{"compound": "Ge₃C₂S₂", "space_group": "#143", "system": "neutral missing sulfur atom (3-fold site), 28 atoms per supercell", "method": "r2SCAN+D3(BJ)", "remark": "doubtful: the cells may differ in a second way, such as a distortion that only some of them made, so their differences needn't come from the stated change", "near-Fermi-level density of states (DOS, window half-width ≈ 0.4 eV) [states/eV per atom]": 0.195}
{"compound": "zinc-blende CuCl", "space_group": "F-43m", "system": "(110) surface, 9.6 Å film", "method": "PBE+D3(BJ)", "remark": "doubtful: it includes the strain energy of another functional's geometry", "surface energy σ [J/m^2]": 0.2}